Calculated properties

r2SCAN+U run on K4HgNp3O12 (space group Im-3m) finished: average Bader volume per K atom = 18.4 Å3, average Bader volume per Hg atom = 17.9 Å3, average Bader volume per Np atom = 13.9 Å3, average Bader volume per O atom = 14.9 Å3